| formula | symmetry | method | theoretical density [g/cc] | decomposition energy (negative if stable) [meV atom⁻¹] | cohesive energy of the solid [eV/atom] | measured |
|---|---|---|---|---|---|---|
| B2 O6 U1 | C2, #5 | r2SCAN+rVV10 | 5.25 | -12 | 6.85 | B2 O6 U1 (C2/c): density = 5.1 g/cm³ (calculated from X-ray cell, X-ray diffraction) |